A neutral Ga vacancy (site 2 of 3) in Ba2Pt3PdGa4 [C222] (30-atom cell) was studied in r²SCAN, where its average outward displacement of the defect's nearest neighbors equals 0.154 Å and its largest atomic shift in the host crystal equals 0.155 Å.
Within PBEsol, neutral Sn on the S site (site 5 of 9) in ordered Sn0.8Ge0.2S0.9Se0.1 [P1] (40-atom cell) is found to have an average outward displacement of the defect's nearest neighbors of 0.062 Å and a largest atomic shift in the host crystal of 0.249 Å.
A neutral Sc vacancy (8-fold site) in Sc4Rh2CuZn [R-3m] (32-atom cell) was studied in r²SCAN, where its average outward displacement of the defect's nearest neighbors equals -0.414 Å and its largest atomic shift in the host crystal equals 1.141 Å.
Within r²SCAN, a neutral Rh-on-Au antisite (5-fold site) in Ca2RhAu3Ga4 [P-4m2] (30-atom cell) is found to have an average outward displacement of the defect's nearest neighbors of -0.095 Å and a largest atomic shift in the host crystal of 0.152 Å.
A neutral C vacancy in TaC [I4/mmm] (under -1.6% of biaxial strain in the (001) plane, 32-atom cell) was studied in PBEsol, where its average outward displacement of the defect's nearest neighbors equals 0.023 Å and its largest atomic shift in the host crystal equals 0.035 Å.
Neutral Se on the S site (site 1 of 3) in ordered PbS0.75Se0.25 [P2/m] (32-atom cell) was studied in r²SCAN+rVV10, where its average outward displacement of the defect's nearest neighbors equals 0.051 Å and its largest atomic shift in the host crystal equals 0.061 Å.
Within r²SCAN, a neutral O vacancy (1-fold site) in Cu2MoO5 [C2/m] (32-atom cell) is found to have an average outward displacement of the defect's nearest neighbors of -0.034 Å and a largest atomic shift in the host crystal of 1.499 Å.
A neutral Sr vacancy (9-fold site) in Sr5Ge2Sb [Fmmm] (32-atom cell) was studied in r²SCAN, where its average outward displacement of the defect's nearest neighbors equals -0.082 Å and its largest atomic shift in the host crystal equals 0.589 Å.